Calculated properties

NiCo(TeO₃)₂ [C2] (600 K) was studied in r²SCAN+U, where its cubic-to-harmonic force ratio in percent at classical thermal displacements equals 23, its percentage of the inverse lifetime of heat-carrying phonons due to four-phonon collisions equals 20 and its 100 × κ_C/(κ_P + κ_C) equals 25.
CuMg(SeO₃)₂ [C2/m] (300 K) was studied in r2SCAN, where its cubic-to-harmonic force ratio in percent at classical thermal displacements equals 16, its percentage of the inverse lifetime of heat-carrying phonons due to four-phonon collisions equals 7 and its 100 × κ_C/(κ_P + κ_C) equals 3.